First-principles data

DFT (PBEsol) predicts that cubic SnFeNbLi in #216 (+1% biaxial strain in the (001) plane, other dimensions held) has a strain energy of 2.850 meV/atom and a ⟨σ∥⟩ (tension positive) of 3.453 GPa.
RPA@r²SCAN predicts that monoclinic TaLi2O3 in #12 (C2/m order) has an enthalpy of formation of -2.56 eV atom⁻¹.
DFT (PBEsol) gives tetragonal AlSnCo2Ir2Hf2 in #115 a calculated energy band gap of 0.00 eV.
DFT-LDA predicts that Ti4Ni3 in P6/mmm has an atomic volume of 12.9 Å3/atom.
PET-OMat-S (machine-learned potential) gives CeFeSi in P4/nmm an atomic volume of 18.1 Å3/atom.
r2SCAN meta-GGA predicts that orthorhombic Sc5P4Se in #71 (on the lattice of Sc5As4Se) has a mean nearest-neighbour (NN) spacing of 2.695 Å and a mean distance between the phosphorus site and the 6 closest atoms of 2.720 Å.
DFT (PBEsol) predicts that tetragonal NaSbS2 in #123 has an energy per atom referenced to the C2/m structure of 88.84 meV/atom.
r2SCAN meta-GGA gives tetragonal Al4N3Sb in #115 a calculated energy band gap of 0.00 eV.
SevenNet-l3i5 (machine-learned potential) gives monoclinic Mn2BeMgTe4 in #8 (+4.5% uniaxial strain along [010]) an atomic volume of 30.8 Å3/atom.
HSE06 hybrid DFT gives orthorhombic Na2KP in #59 a calculated energy band gap of 0.89 eV.
DFT (PBEsol) predicts that trigonal Pd2Ru5Si2Ge2 in #156 has an atomic volume of 14.2 Å3/atom.
DFT-LDA gives cubic Ni2Np in #227 an average DOS within approximately ±0.2 eV of the Fermi level of 2.141 states/eV per atom, a spin polarisation near the Fermi level of 59.10 % and a largest atomic spin magnetic moment of 2.950 μ_B.
DFT (PBEsol) gives CaF2-type Al2Pt a bulk modulus of 140 GPa.
DD-RSH-CAM gives monoclinic BiSeI in #11 a calculated energy band gap of 2.04 eV. Experiment gives BiSeI (Pnma) an optical gap of 1.28 eV (optical absorption).
N12 gives YZnAl in Imm2 (on the lattice of YZnGa) an average DOS within approximately ±0.2 eV of the Fermi level of 0.650 states/eV per atom.
PBEsol+DMFT predicts that Zr4CoSi4 in C2/m has a maximum dynamically screened moment of a d shell in the paramagnetic state of 0.117 μ_B, a maximum instantaneous local moment of a d shell of 1.406 μ_B and a quasiparticle mass enhancement factor m*/mb of 1.116.